We ran HSE06 on ScSe (F-43m) and found that its computed band gap is 0.0 eV.
When LaCu4In (F-43m) (-2% biaxial strain in the (001) plane) is calculated with r²SCAN, the average volume per atom is 16 Å³ per atom.
When ordered Zr0.5Ti0.5GeO4 (Immm) is calculated with r²SCAN (remark: without LO-TO splitting), the maximum zone-center phonon frequency (no LO-TO splitting) is 832 1/cm.
When PdCo8 (I4/mmm) (+1% biaxial strain in the (001) plane) is calculated with SevenNet-0 (machine-learned potential), the min. optical phonon freq. at Γ (imag. as negative) is 106.6 1/cm.
When ordered HgS0.6Se0.2Te0.2 (R3m) is calculated with r²SCAN (remark: without LO-TO splitting), the maximum zone-center phonon frequency (no LO-TO splitting) is 269 1/cm.
We ran r²SCAN on ScHfSnN (P63mc) and found that its ρ(300 K) is 19 micro-ohm cm.
We ran DD-r2SCANH on KSnAlF6 (P1) and found that its computed lowest direct bandgap is 8.457 eV.
We ran r²SCAN on Mo (R-3m) and found that its ab-plane ρ × λ is 4.625 10⁻¹⁶ Ω m² and its ρλ product along [001] is 6.045 10⁻¹⁶ Ω m².
When MgTiCu4 (F-43m) is calculated with HSE06, the incompressibility is 113 GPa.
We ran PBEsol on La2InSi (Fm-3m) and found that its E_form is -0.5 eV per atom.
We ran PBEsol on W3VSi2C6 (P3m1) (at 5 GPa) (remark: without LO-TO splitting) and found that its maximum zone-center phonon frequency (no LO-TO splitting) is 794 1/cm.
We ran PBEsol on Sr2Pb (Fm-3m) and found that its E_form is -0.5 eV per atom.